Computed values

| Formula | Space group | Theory | ρ [g/cm³] | E$_{coh}$ per atom [eV per atom] |
|---|---|---|---|---|
| Cu1 F4 K1 | C2/m | DFT (r2SCAN) | 3.44 | 3.58 |